First-principles data

Compound	Symmetry	Case	Theory	Density of states within about 0.4 eV of the Fermi level [states/eV per atom]
tetragonal AsSi5Y8	I-4, no. 82	neutral vacancy on the Y sublattice (site 2 of 2), supercell size: 28 atoms	PBEsol	0.473
hexagonal AlC3Mo2Nb2	P63/mmc, no. 194	Al-site Cd, dopant: Cd, 16.7%	HSE06	0.315
L12 NbRu3	-	Ru-site Zr, substitution level 1/24	rVV10	1.107
tetragonal AsSc2Se	P4/mmm, no. 123	neutral As-on-Sc antisite defect (next to 4 As and 2 Se), supercell size: 32 atoms	LDA	0.435
hexagonal AlBaGe	P63/mmc, no. 194	neutral Ba self-interstitial, supercell size: 48 atoms	PBEsol	0.433
rhombohedral Au4Ba8Rh	R-3m, no. 166	neutral vacancy on the Au sublattice (site 1 of 2), supercell size: 26 atoms	r2SCAN	0.759
trigonal Ga5InN5Sb	P3m1, no. 156	neutral F at an interstitial site, supercell size: 36 atoms	HSE06	0.075
Pd3Se	Cmcm	N substituting for Se, 1 in 8	HSE06	0.334